DFT results

At the HSE06 level, Y3BS6 in Cmc21 shows a theoretical least direct gap of 2.91 eV and a theoretical band gap with spin-orbit coupling of 2.88 eV.
At the HSE06 level, ε-Zn(OH)$_2$ shows a theoretical least direct gap of 4.99 eV and a theoretical band gap with spin-orbit coupling of 4.99 eV.